First-principles data

Task: estimate the SevenNet-0 (machine-learned potential) result for Hf2Ti2VN5 [I4mm].
Answer: elastic constant C44 66.54 GPa and ν_VRH 0.334

Q: What does GFN1-xTB (tight binding) give for InAlP2 [Cm]?
A: The mean atomic volume is 24 Å³ per atom.

As measured, Zr (α (hcp), P63/mmc) has a mean surface energy of 1.9 J/m².
Q: What does PBE give for the hexagonal close-packed zirconium (10-10) surface (5.5 Å slab) (remark: doubtful: it includes the strain energy of another functional's geometry)?
A: The surface energy per unit area is 1.7 J/m².

Q: What does PBEsol give for a 2D form of BiSb3Te3Se3?
A: The CBM depth below vacuum is 4.8 eV.

Q: What does r²SCAN give for Hf6ZrN7 [C2/m]?
A: The unit-cell edge length a is 10.62 Å, the unit-cell edge length b is 3.190 Å, the lattice parameter c is 9.608 Å and the conventional unit-cell parameter β is 95.67 degrees.

Task: estimate the PET-MAD-S 1.6 (machine-learned potential) result for Li5CdAg6Sn4 [Fmm2].
Answer: K_0 54 GPa

Task: estimate the r²SCAN result for the (110) surface of tetragonal LaC2 [I4/mmm] (11.0 Å film).
Answer: E_vac − E_F 2.3 eV

Task: estimate the r²SCAN result for the V_{Hf}^× defect (next to 6 N) in Hf2TiCN2 [P3m1] (24-atom simulation cell).
Answer: average outward relaxation of the first-neighbor shell around the defect 0.116 Å and largest displacement of a host atom 0.121 Å

Task: estimate the PBEsol result for Mg2Zn2S3Se [P3m1] (ε_biaxial = +1.6%, strain plane (0001) in the ordered-cell basis).
Answer: unit-cell edge length a 4.007 Å and lattice parameter c 12.70 Å

Q: What does LDA give for Ge2SiC [Pmn2_1]?
A: The mean density of states in a window of roughly ±0.4 eV centred on E_F is 0.253 states/eV per atom.

Task: estimate the r2SCAN+D3(BJ) result for the Cl_{S} defect (site 1 of 2) in Pt4S2Se3Te3 [P3m1] (with 16.7% chlorine).
Answer: mean density of states in a window of roughly ±0.4 eV centred on E_F 0.316 states/eV per atom

Task: estimate the PBE+D3(BJ) result for the (10-10) surface plane of hexagonal diamond (carbon) (8.7 Å layer with hydrogen surface passivation).
Answer: IP 3.0 eV

Task: estimate the PBE result for MgZn [Amm2].
Answer: mean atomic volume 19 Å³ per atom

Q: What does PBE+D3(BJ) give for the V_{Ga}^× defect (next to 3 Ga, 4 Ge and 3 Si) in GaSiGe2 [P1] (32-atom simulation cell)?
A: The mean density of states in a window of roughly ±0.4 eV centred on E_F is 0.373 states/eV per atom.

Task: estimate the PBEsol result for the V_{Ga}^× defect in InGaBP3 [P3m1] (24-atom simulation cell) (remark: doubtful).
Answer: total spin magnetic moment of the cell 0.443 Bohr magnetons and highest spin magnetic moment among all atomic sites 0.037 Bohr magnetons

Q: What does WC give for the O_{i}^× defect in CoNiSi4 [R-3m] (24-atom simulation cell, with respect to the elemental phases) (remark: doubtful: it includes the strain energy of another functional's geometry)?
A: The defect formation energy is -0.4 eV.

Q: What does PBE0@PBE give for the O_{i}^× defect in Sn2GeSiO8 [Cmm2] (24-atom simulation cell)?
A: The calculated widest DOS gap near the Fermi level E_F is 4.335 eV and the calculated HOMO-LUMO energy gap ΔE_HL is 4.335 eV.

Q: What does PBEsol give for a neutral Si vacancy (site 5 of 7) in Si7C [C2/m] (32-atom cell)?
A: The average outward relaxation of the first-neighbor shell around the defect is -0.528 Å and the largest displacement of a host atom is 2.066 Å.

Q: What does PET-MAD-S 1.6 (machine-learned potential) give for In3GaSb2P2 [Cmm2]?
A: The K_0 is 54 GPa.

Q: What does PET-OMat-S (machine-learned potential) give for the (001) surface plane of barium disulfide (BaS2) [Cmcm] (12.0 Å slab)?
A: The surface energy per unit area is 0.3 J/m².

Q: What does PBE give for In3AlGa2N6 [C2/m]?
A: The formation energy from the elements is 0.1 eV atom⁻¹.

When CoP (Pnma) is measured, the formation enthalpy is -35 kcal/mol (298 K).
Q: What does PBEsol give for CoP [Pnma]?
A: The formation energy from the elements is -0.7 eV atom⁻¹.

Q: What does MACE-MPA-0 (machine-learned potential) give for a sheet of CrAsBr [P3m1] (1 layer) (remark: doubtful: it includes the strain energy of another functional's geometry)?
A: The formation energy from the elements is -0.2 eV atom⁻¹.

Task: estimate the rev-vdW-DF2 result for the (11-20) surface of AlBN2 [R3m] (8.5 Å film).
Answer: IP 5.3 eV